Computed values

Li2RhSb (F-43m); r²SCAN-L; atomic volume 15.2 Å3/atom
Re<sub>5</sub>Ga (Cmmm), +3% equibiaxial strain in (100); rev-vdW-DF2; atomic volume 15.1 Å3/atom
Nb<sub>5</sub>Mo<sub>3</sub>C<sub>4</sub> (Cm); DFT-LDA; N(E) within ~0.4 eV of E<sub>F</sub> 0.447 states/eV per atom
YBiO<sub>4</sub> (I4<sub>1</sub>/amd); SOGGA (remark: doubtful); reciprocal of the direction-averaged inverse hole effective mass 1.399 m_0
WMoRh<sub>2</sub> (I4/mmm); DFT-LDA; atomic volume 14.1 Å3/atom
Sc<sub>2</sub>PN (P4/mmm), at 1.5 gigapascals; rVV10; N(E) within ~0.2 eV of E<sub>F</sub> 0.076 states/eV per atom
Zn2HfTiO6 (R3); DFT (PBEsol); bulk modulus 198 GPa
Sr<sub>2</sub>YAgS<sub>4</sub> (P2/m), lattice fixed to that of Sr<sub>2</sub>YAgSe<sub>4</sub>; HSE06 hybrid DFT; computed E<sub>g</sub> 2.25 eV